Sc₂AsTe (R3m)
functional: r²SCAN
distance between the nearest scandium and arsenic atoms: 2.67 Å
distance between the nearest scandium and tellurium atoms: 2.99 Å

K₂Ag₂SnSe₄ (potassium silver tin selenide) (P2/c)
functional: r2SCAN+rVV10
distance between the nearest tin and selenium atoms: 2.54 Å
distance between the nearest silver and selenium atoms: 2.62 Å
distance between the nearest potassium and selenium atoms: 3.32 Å

La₂YSe₃ (lanthanum yttrium selenide) (Fddd)
functional: r2SCAN+rVV10
distance between the nearest yttrium and selenium atoms: 2.88 Å
distance between the nearest lanthanum and selenium atoms: 2.99 Å

Ti₂NbIr₅ intermetallic (Pbam)
functional: r²SCAN
distance between the nearest titanium and iridium atoms: 2.60 Å
distance between the nearest niobium and iridium atoms: 2.67 Å

MgAgGa₁₄ intermetallic (P4/mmm)
functional: r²SCAN
distance between the nearest silver and gallium atoms: 2.91 Å
Ga–Ga nearest-neighbor distance: 2.91 Å
distance between the nearest magnesium and gallium atoms: 2.93 Å

CaSn₄ intermetallic (Imma)
functional: r²SCAN
Sn–Sn nearest-neighbor distance: 2.94 Å
distance between the nearest calcium and tin atoms: 3.33 Å

Ca₅In₂ intermetallic (Ibam)
functional: r²SCAN
distance between the nearest calcium and indium atoms: 3.23 Å

C₈H₁₀CdCl₂N₄ (Pc)
functional: r2SCAN+rVV10
distance between the nearest carbon and hydrogen atoms: 1.08 Å
distance between the nearest carbon and nitrogen atoms: 1.33 Å
distance between the nearest cadmium and nitrogen atoms: 2.24 Å
distance between the nearest cadmium and chlorine atoms: 2.43 Å